(-111)-oriented AgBi4ReO10 surface (space group P-1), slab: large / the study of adsorption in HSE06 (starting from r2SCAN's structures) / HSE06 adsorption energy of CO -0.43 eV
AgCuZnSiS4 (space group I-4), (110) surface, slab: large / the study of adsorption in HSE06 (starting from r2SCAN's structures) / HSE06 adsorption energy of CO -0.61 eV
(10-14)-oriented MgTiN2 surface (space group R-3m), slab: large / the study of adsorption in HSE06 (starting from r2SCAN+rVV10's structures) / HSE06 adsorption energy of CO -0.23 eV